DFT results

Q: What does rev-vdW-DF2//r2SCAN+rVV10 give for the reaction Hf(NMe2)4 → Hf(NMe2)3* + NMe2* (Hf(NMe2)4 = tetrakis(dimethylamido)hafnium) at a full inhibitor layer of pyridine (bound by pyridine → C5H4N* + ½ H2; 4.7 per nm²), less one molecule per cell, on bare (110) face of tungsten (cell footprint 1.48 nm²) (remark: not checked against measurements; the inhibitors move aside, over an unknown barrier)?
A: The ETS relative to the separated reactants is 1.90 eV, the activation barrier from the adsorbed state is 2.81 eV, the transition-state destabilization by the inhibitor (positive if raised), inhibited minus uninhibited surface at their respective best sites is 4.90 eV and the reaction energy before product desorption, relative to the separated reactants is 0.56 eV.